Simulation summary

With transition-state theory on rev-vdW-DF2//r²SCAN+rVV10, we obtain for the reaction C4H9S* + H2 → BuSH + H* at a full inhibitor layer of butanethiol (bound by BuSH + OH* → C4H9S* + H2O; 2.7 per nm²) on a-TiO₂ with a surface OH coverage of 4.1 per nm² (1.46 nm² cell, gas at 10 Pa) (remark: r2SCAN+rVV10 missed its lab check on layers' densities and losses; one patch of a glass that a learned potential made; the loss may only thin the layer) a log10 of the net rate per site in s⁻¹ at 150 °C, ignoring competing reactions of -12.4, a log10 of the net rate per site in s⁻¹ at 250 °C, ignoring competing reactions of -8.6, a log10 of the net rate per site in s⁻¹ at 350 °C, ignoring competing reactions of -6.1 and a log10 of the net rate per site in s⁻¹ at 450 °C, ignoring competing reactions of -4.5. With transition-state theory on optB88-vdW//r²SCAN+rVV10, we obtain for the reaction C-H* + RuO4 → C-(RuO4·H)* at a full inhibitor layer of butyl(dimethylamino)dimethylsilane (bound by SiMe2(nBu)(NMe2) + H* → SiC6H15* + C2H7N; 0.7 per nm²) on methyl-functionalized amorphous SiO₂ (model of SiOCH) with 2.8 Si-CH₃/nm² and 1.4 OH/nm² (1.45 nm² cell, gas at 10 Pa) (remark: not checked against measurements; one patch of a glass that a learned potential made; the product can fall back, so it assumes a further step that takes 1 s; the slab may have a lower form; with estimated vibrations) a log10 of the net rate per site in s⁻¹ at 150 °C, ignoring competing reactions of -8.9, a log10 of the net rate per site in s⁻¹ at 250 °C, ignoring competing reactions of -7.9 and a log10 of the net rate per site in s⁻¹ at 350 °C, ignoring competing reactions of -8.6. With transition-state theory on optB88-vdW//r²SCAN+rVV10, we obtain for the reaction O-H* + Ru(tmm)(CO)3 → O-Ru(CO)3(tmm·H)* (Ru(tmm)(CO)3 = tricarbonyl(trimethylenemethane)ruthenium) at a full inhibitor layer of 3-hexyne (bound by hexyne + H* → C6H11*; 2.5 per nm²), less one molecule per cell, on a-HfO₂ with a surface OH coverage of 6.7 per nm² (1.19 nm² cell, gas at 10 Pa) (remark: not checked against measurements; from a constrained structure, not a true saddle; one patch of a glass that a learned potential made; the product can fall back, so it assumes a further step that takes 1 s; the true top may be higher; with estimated vibrations) a log10 of the net rate per site in s⁻¹ at 150 °C, ignoring competing reactions of -9.9, a log10 of the net rate per site in s⁻¹ at 250 °C, ignoring competing reactions of -10.8 and a log10 of the net rate per site in s⁻¹ at 350 °C, ignoring competing reactions of -11.4. With transition-state theory on rev-vdW-DF2//r²SCAN+rVV10, we obtain for the reaction [C4H10O3P]H* + Hf(MeCp)2Me(OMe) → [C4H10O3P]Hf(MeCp)2(OMe)* + CH4 (Hf(MeCp)2Me(OMe) = methoxo(methyl)bis(methylcyclopentadienyl)hafnium) at a full inhibitor layer of butylphosphonic acid (bound by BuPO3H2 → PC4H10O3* + ½ H2; 5.7 per nm²) on clean (0001) facet of Ru (1.57 nm² cell, gas at 10 Pa) (remark: not checked against measurements; from a constrained structure, not a true saddle; its electronic state is in doubt; the final products' energy is unknown; the reference layer relaxed to a lower form; with estimated vibrations) a log10 of the net rate per site in s⁻¹ at 150 °C, ignoring competing reactions of -77.9, a log10 of the net rate per site in s⁻¹ at 250 °C, ignoring competing reactions of -63.8 and a log10 of the net rate per site in s⁻¹ at 350 °C, ignoring competing reactions of -54.3. With transition-state theory on rev-vdW-DF2//r²SCAN+rVV10, we obtain for the reaction O-H* + hexyne → O-(hexyne·H)* (hexyne = 3-hexyne) on TiN(111) with a full monolayer of O at the next-layer N lattice sites and 1/3 ML H bonded to O (0.93 nm² cell, gas at 10 Pa) (remark: this method missed its lab check on sticking probabilities; a higher saddle may lie on the way; its electronic state is in doubt; the product can fall back, so it assumes a further step that takes 1 s) a log10 of the net rate per site in s⁻¹ at 150 °C, ignoring competing reactions of -1.5, a log10 of the net rate per site in s⁻¹ at 250 °C, ignoring competing reactions of -3.0, a log10 of the net rate per site in s⁻¹ at 350 °C, ignoring competing reactions of -4.9 and a log10 of the net rate per site in s⁻¹ at 450 °C, ignoring competing reactions of -6.2. Calculations on the reaction O-H* + Ru(cymene)(chd) → O-Ru(chd)(cymene·H)* (Ru(cymene)(chd) = (1,3-cyclohexadiene)(p-cymene)ruthenium) on amorphous Al2O3 with 7.2 OH per nm² (1.11 nm² cell, gas at 10 Pa) with transition-state theory on ωB97M-V//r²SCAN+rVV10 (remark: r2SCAN+rVV10 missed its lab check on sticking probabilities; a lower path may exist; an approximate top, which may be no true saddle; crowded by its periodic images; includes a surface proton's move; one patch of a glass that a learned potential made; the product can fall back, so it assumes a further step that takes 1 s; the slab has a lower form) yield a log10 of the net rate per site in s⁻¹ at 150 °C, ignoring competing reactions of -17.1, a log10 of the net rate per site in s⁻¹ at 250 °C, ignoring competing reactions of -16.1, a log10 of the net rate per site in s⁻¹ at 350 °C, ignoring competing reactions of -16.0 and a log10 of the net rate per site in s⁻¹ at 450 °C, ignoring competing reactions of -16.0. Calculations on the reaction C5H7O2* + H2O → Hacac + OH* at a full inhibitor layer of acetylacetone (enol) (bound by Hacac + OH* → C5H7O2* + H2O; 3.1 per nm²) on a-Ta₂O₅ with a surface OH coverage of 4.7 per nm² (1.27 nm² cell, gas at 10 Pa) with transition-state theory on HSE06-D3(BJ)//r²SCAN+rVV10 (remark: r2SCAN+rVV10 missed its lab check on layers' densities and losses; one patch of a glass that a learned potential made; the loss may only thin the layer; the slab has a lower form; the top comes before the co-reactant splits; with estimated vibrations) yield a log10 of the net rate per site in s⁻¹ at 150 °C, ignoring competing reactions of -3.7, a log10 of the net rate per site in s⁻¹ at 250 °C, ignoring competing reactions of -1.5, a log10 of the net rate per site in s⁻¹ at 350 °C, ignoring competing reactions of -0.1 and a log10 of the net rate per site in s⁻¹ at 450 °C, ignoring competing reactions of 0.6. With transition-state theory on rev-vdW-DF2//r²SCAN+rVV10, we obtain for the reaction [C2H3O2]* + MoCl5 → Cl* + [C2H3O2]MoCl4 at a full inhibitor layer of acetic acid (bound by AcOH + NH2* → C2H3O2* + NH3; 4.3 per nm²) on amorphous Si3N4 with 4.3 NH2 and 4.3 NH per nm² (1.16 nm² cell, gas at 10 Pa) (remark: not checked against measurements; an unconfirmed saddle; its edge-sharing tetrahedra may be unusually reactive; one patch of a glass that a learned potential made; the slab has a lower form; with estimated vibrations) a log10 of the net rate per site in s⁻¹ at 250 °C, ignoring competing reactions of -14.3, a log10 of the net rate per site in s⁻¹ at 400 °C, ignoring competing reactions of -11.5 and a log10 of the net rate per site in s⁻¹ at 550 °C, ignoring competing reactions of -9.8.